## monoclinic Ca₃Ga₅ (space group P2₁/m), Si-on-Ga substitution (site 1 of 3), 1 in 20
N12 results
electronic density of states near the Fermi level (within about 0.4 eV): 0.377 states/eV per atom

## Ba15ZrCa8Au8 (space group I4mm)
r2SCAN+SOC results
electronic density of states near the Fermi level (within about 0.4 eV): 0.976 states/eV per atom

## Ba2CaReO6 (space group I4/m), Tc substituting for Re, 1 in 4
HSE06 results
electronic density of states near the Fermi level (within about 0.4 eV): 0.384 states/eV per atom

## cubic ScCu₄Al (space group F4̄3m), Zn-on-Al substitution, 1 in 4
PBEsol results
electronic density of states near the Fermi level (within about 0.4 eV): 0.359 states/eV per atom

## monoclinic Pd₃Ag₂Al (space group C2/m), neutral Ag vacancy (site 3 of 3), 36-atom cell
r2SCAN+D3(BJ)+SOC results
electronic density of states near the Fermi level (within about 0.4 eV): 0.260 states/eV per atom

## HfPd3 (space group Pm-3m), neutral Pd-on-Hf antisite, 32-atom cell
r2SCAN results
remark: doubtful
electronic density of states near the Fermi level (within about 0.4 eV): 0.288 states/eV per atom

## Zr3AgZn2 (space group P4/mmm), V substituting for Zr (13-fold site), 1 in 12
WC results
electronic density of states near the Fermi level (within about 0.4 eV): 0.894 states/eV per atom
spin polarisation near the Fermi level: -0.93 %
maximum local spin moment: 2.029 μ_B

## Mo₂GaC MAX phase (space group P6₃/mmc), Hf-on-Mo substitution, 1 in 16
PBEsol results
electronic density of states near the Fermi level (within about 0.4 eV): 0.579 states/eV per atom